DFT results

Calculations on Cu3AsSe2S2 (Pmn21) with r²SCAN yield a density ρ of 5.14 g/cm³, a signed distance to the hull of all other phases (positive above) of 37 meV atom⁻¹ and an E_coh of 3.41 eV/atom.
With r2SCAN+rVV10, we obtain for monoclinic Mg2GaPN4 (Pc) a density ρ of 3.89 g/cm³, a signed distance to the hull of all other phases (positive above) of -3 meV atom⁻¹ and an E_coh of 4.74 eV/atom.